Computed values

- YSiB (space group P-6m2): DFT-r2SCAN density ρ 4.69 g/cm^3, E<sub>hull</sub> (compound itself excluded from the hull) 27 meV per atom, E<sub>coh</sub> per atom 5.71 eV per atom, D(E<sub>F</sub>) 0.16 per eV per atom